Simulation summary

compound	space group	case	theory	remark	result	measured
4H-SiC	-	point defect Fe_Si, 4H polytype, silicon h site, +1 charge state with 1 unpaired spin, defect density 1e20 cm⁻³, without electron-phonon scattering	HSE06 (partly with r2SCAN force constants) + T-matrix and Boltzmann transport	the same calculation in r2SCAN missed its lab check on dopants that give free carriers; the defect's scattering is probably a little low; leaves out scattering by the defect's spin or reorientation; from a small supercell, whose images affect the defect strongly	lattice thermal conductivity perpendicular to the c axis at 300 K 240 W/m-K; κ_ph(300 K) along c 215 W/m-K	-
zinc-blende GeSi	F-43m	O on Ge's site, ordered model, neutral, O relaxed off the site, like an interstitial beside a vacancy	PBEsol (partly with r2SCAN force constants) + T-matrix and Boltzmann transport	the same calculation in r2SCAN missed its lab check; from a small supercell, whose images affect the defect strongly; the real, disordered material conducts heat much less well; sensitive to a small gap between the defect's levels	phononic thermal conductivity at 300 K with 1 × 10¹⁷ defects per cubic centimeter 108 W/m-K; κ_L at 300 K with 1 × 10¹⁸ defects/cm³ 101 W/m-K; lattice thermal conductivity at 300 K for a defect concentration of 1 × 10¹⁹ cm⁻³ 72.5 W/m-K; lattice thermal conductivity (LTC) with 1 × 10^20 defects/cm^3 at T = 300 K 31.4 W/m-K; κ_ph (T = 300 K, n_def = 1 × 10²¹ cm⁻³) 10.6 W/m-K	-
Si-I	-	point defect Co_Si, defect charge +1, carrier-phonon scattering not included	PBEsol (partly with r2SCAN force constants) + T-matrix and Boltzmann transport	the same calculation in r2SCAN missed its lab check on dopants that give free carriers; from a small supercell, whose images affect the defect strongly; sensitive to a small gap between the defect's levels	phononic thermal conductivity at 300 K with 1 × 10¹⁷ defects per cubic centimeter 131 W/m-K; κ_L at 300 K with 1 × 10¹⁸ defects/cm³ 129 W/m-K; lattice thermal conductivity at 300 K for a defect concentration of 1 × 10¹⁹ cm⁻³ 115 W/m-K; lattice thermal conductivity (LTC) with 1 × 10^20 defects/cm^3 at T = 300 K 74.1 W/m-K; κ_ph (T = 300 K, n_def = 1 × 10²¹ cm⁻³) 31.2 W/m-K	-
beta-Si3N4	P63/m	Fe on Si's site, charge -2, 4 unpaired electrons, no free-carrier scattering, 1e20 defects/cm³, averaged over directions	r2SCAN + T-matrix and Boltzmann transport	this method missed its lab check on dopants that give free carriers; the defect's scattering is probably a little low; leaves out scattering by the defect's spin or reorientation; may not be converged in the phonon mesh; this method makes the pure crystal's conductivity far too high	lattice thermal conductivity at 300 K with a boundary scattering length of 20 nm 16.0 W/m-K; lattice thermal conductivity at 300 K with a boundary scattering length of 100 nm 27.1 W/m-K; lattice thermal conductivity at 300 K with a boundary scattering length of 1000 nm 41.0 W/m-K	-
ZnInGaO4	R3m	Fe on Ga's site, ordered model, neutral, 5 unpaired electrons, averaged over directions	r2SCAN + T-matrix and Boltzmann transport	this method missed its lab check; leaves out scattering by the defect's spin or reorientation; the real, disordered material conducts heat much less well	phononic thermal conductivity at 300 K with 1 × 10¹⁷ defects per cubic centimeter 24.8 W/m-K; κ_L at 300 K with 1 × 10¹⁸ defects/cm³ 24.8 W/m-K; lattice thermal conductivity at 300 K for a defect concentration of 1 × 10¹⁹ cm⁻³ 24.7 W/m-K; lattice thermal conductivity (LTC) with 1 × 10^20 defects/cm^3 at T = 300 K 24.6 W/m-K; κ_ph (T = 300 K, n_def = 1 × 10²¹ cm⁻³) 23.3 W/m-K	-
m-ZrO2	-	point defect Sn_Zr, direction-averaged, at a neutral defect density of 1e20 cm^-3	HSE06 (partly with r2SCAN force constants) + T-matrix and Boltzmann transport	the same calculation in r2SCAN missed its lab check; the host's anharmonic force constants fit less well than usual	lattice thermal conductivity at 300 K with a boundary scattering length of 20 nm 4.85 W/m-K; lattice thermal conductivity at 300 K with a boundary scattering length of 100 nm 7.03 W/m-K; lattice thermal conductivity at 300 K with a boundary scattering length of 1000 nm 9.29 W/m-K	-
zinc-blende GaP	F-43m	point defect F_P, charge state 0, off-center F resembling a vacancy-interstitial pair, defect density 1e20 cm⁻³	PBEsol (partly with r2SCAN force constants) + T-matrix and Boltzmann transport	the same calculation in r2SCAN missed its lab check; rough, as an atom is too loosely held to be harmonic	phonon thermal conductivity at 300 K with the defect's mass mismatch but unchanged force constants 93.9 W/m-K; lattice thermal conductivity κ_L at 300 K including only the force-constant perturbation of the defect 28.3 W/m-K	-
Ge-I	-	substitutional vanadium dopant, -1 charge state with 2 unpaired e⁻, excluding scattering by free carriers	r2SCAN + T-matrix and Boltzmann transport	this method missed its lab check on dopants that give free carriers; leaves out scattering by the defect's spin or reorientation	phononic thermal conductivity at 300 K with 1 × 10¹⁷ defects per cubic centimeter 60.3 W/m-K; κ_L at 300 K with 1 × 10¹⁸ defects/cm³ 59.7 W/m-K; lattice thermal conductivity at 300 K for a defect concentration of 1 × 10¹⁹ cm⁻³ 55.3 W/m-K; lattice thermal conductivity (LTC) with 1 × 10^20 defects/cm^3 at T = 300 K 38.9 W/m-K; κ_ph (T = 300 K, n_def = 1 × 10²¹ cm⁻³) 17.4 W/m-K	-
α-Al2O3	R-3c	Nb on Al's site, charge -1, 3 unpaired electrons, no free-carrier scattering, 1e20 defects/cm³, averaged over directions	r2SCAN + T-matrix and Boltzmann transport	this method missed its lab check on dopants that give free carriers; the defect's scattering is probably a little low; leaves out scattering by the defect's spin or reorientation	lattice thermal conductivity κ_L at 300 K including only the force-constant perturbation of the defect 32.4 W/m-K	-
BN	F-43m	point defect F_N, charge state +1, 1 unpaired electron, free-carrier scattering neglected, defect concentration 1 × 10²⁰ cm⁻³	HSE06 (partly with r2SCAN force constants) + T-matrix and Boltzmann transport	the same calculation in r2SCAN missed its lab check on dopants that give free carriers; leaves out scattering by the defect's spin or reorientation; from a small supercell, whose images affect the defect strongly; rough, as an atom is too loosely held to be harmonic; rough, as its distortion may be an artifact of one k-point	phonon thermal conductivity at 300 K with the defect's mass mismatch but unchanged force constants 849 W/m-K	-
zinc-blende InP	F-43m	V_P, defect charge +1, carrier-phonon scattering not included	HSE06 (partly with r2SCAN force constants) + T-matrix and Boltzmann transport	the same calculation in r2SCAN missed its lab check on dopants that give free carriers; the defect's scattering is probably a little low; rough, as it's largely extrapolated to long waves; a lower structure may have been missed; this charge state may not be the stable one	κ_ph (T = 300 K, n_def = 1 × 10²¹ cm⁻³) 5.52 W/m-K	-
cubic diamond (C)	-	point defect H_C, neutral defect with 1 unpaired electron, hydrogen relaxed off-center	r2SCAN + T-matrix and Boltzmann transport	this method missed its lab check; leaves out scattering by the defect's spin or reorientation	phononic thermal conductivity at 300 K with 1 × 10¹⁷ defects per cubic centimeter 2330 W/m-K; κ_L at 300 K with 1 × 10¹⁸ defects/cm³ 2220 W/m-K; lattice thermal conductivity at 300 K for a defect concentration of 1 × 10¹⁹ cm⁻³ 1640 W/m-K; lattice thermal conductivity (LTC) with 1 × 10^20 defects/cm^3 at T = 300 K 702 W/m-K	-
zinc-blende GaAs	F-43m	P on Ga's site, charge +2, no free-carrier scattering, 1e20 defects/cm³	HSE06 (partly with r2SCAN force constants) + T-matrix and Boltzmann transport	the same calculation in r2SCAN missed its lab check on dopants that give free carriers; the defect's scattering is probably a little low	lattice thermal conductivity κ_L at 300 K including only the force-constant perturbation of the defect 36.8 W/m-K	-
bixbyite In2O3	-	point defect P_In, In position of site symmetry C2, defect charge +2, defect density 1E20/cm³, electron-phonon scattering not included	PBEsol (partly with r2SCAN force constants) + T-matrix and Boltzmann transport	the same calculation in r2SCAN missed its lab check on dopants that give free carriers; the defect's scattering is probably a little low	lattice thermal conductivity at 300 K with a boundary scattering length of 20 nm 2.74 W/m-K; lattice thermal conductivity at 300 K with a boundary scattering length of 100 nm 3.94 W/m-K; lattice thermal conductivity at 300 K with a boundary scattering length of 1000 nm 6.12 W/m-K	-
zinc-blende BAs	-	point defect In_B, 1 × 10²⁰ neutral defects per cubic centimeter	PBEsol (partly with r2SCAN force constants) + T-matrix and Boltzmann transport	the same calculation in r2SCAN missed its lab check; from a small supercell, whose images affect the defect strongly	phonon thermal conductivity at 300 K with the defect's mass mismatch but unchanged force constants 152 W/m-K; lattice thermal conductivity κ_L at 300 K including only the force-constant perturbation of the defect 176 W/m-K	-
wurtzite GaN	P63mc	Br on N's site, charge +2, no free-carrier scattering, averaged over directions	HSE06 (partly with r2SCAN force constants) + T-matrix and Boltzmann transport	the same calculation in r2SCAN missed its lab check on dopants that give free carriers; the defect's scattering is probably a little low	phononic thermal conductivity at 300 K with 1 × 10¹⁷ defects per cubic centimeter 238 W/m-K; κ_L at 300 K with 1 × 10¹⁸ defects/cm³ 231 W/m-K; lattice thermal conductivity at 300 K for a defect concentration of 1 × 10¹⁹ cm⁻³ 191 W/m-K; lattice thermal conductivity (LTC) with 1 × 10^20 defects/cm^3 at T = 300 K 100 W/m-K; κ_ph (T = 300 K, n_def = 1 × 10²¹ cm⁻³) 39.4 W/m-K	-
beta-Ga2O3	C2/m	point defect F_i, -1 charge state, 1 × 10²⁰ defects per cm³, excluding scattering by free carriers, isotropic average	r2SCAN + T-matrix and Boltzmann transport	this method missed its lab check on dopants that give free carriers; the defect's scattering is probably a little low	lattice thermal conductivity at 300 K with defect scattering from force-constant changes only (defect mass neglected) 16.4 W/m-K	-
AlSb	F-43m	Ge on Al's site, charge +1, no free-carrier scattering, 1e20 defects/cm³	HSE06 (partly with r2SCAN force constants) + T-matrix and Boltzmann transport	the same calculation in r2SCAN missed its lab check on dopants that give free carriers; the defect's scattering is probably a little low	lattice thermal conductivity κ_L at 300 K including only the force-constant perturbation of the defect 54.3 W/m-K	-
baddeleyite-type HfO2	-	lattice parameters a < b < c	r2SCAN + Boltzmann transport (3- and 4-phonon and isotope scattering)	not checked against measurements; the host's anharmonic force constants fit less well than usual	lattice thermal conductivity along the a axis at 300 K 13.2 W/m-K; phonon thermal conductivity in the b direction at 300 K 14.7 W/m-K; κ_lat normal to the ab plane at 300 K 11.2 W/m-K	thermal conductivity 1.67 W/(m K) (monoclinic, 311 K)
MgO	Fm-3m	point defect C_O, charge state 0, 2 unpaired spins, defect concentration 1e20 cm⁻³	HSE06 (partly with r2SCAN force constants) + T-matrix and Boltzmann transport	the same calculation in r2SCAN missed its lab check; leaves out scattering by the defect's spin or reorientation; the change in the bonds probably reaches beyond the atoms calculated	lattice thermal conductivity at 300 K with a boundary scattering length of 20 nm 17.6 W/m-K; lattice thermal conductivity at 300 K with a boundary scattering length of 100 nm 27.8 W/m-K; lattice thermal conductivity at 300 K with a boundary scattering length of 1000 nm 37.4 W/m-K	-
zinc-blende AlAs	F-43m	point defect Zn_i, q = +2, defect density 1×10²⁰ cm⁻³, without phonon-carrier scattering	r2SCAN + T-matrix and Boltzmann transport	this method missed its lab check on dopants that give free carriers; the defect's scattering is probably a little low	lattice thermal conductivity at 300 K with defect scattering from force-constant changes only (defect mass neglected) 54.0 W/m-K	-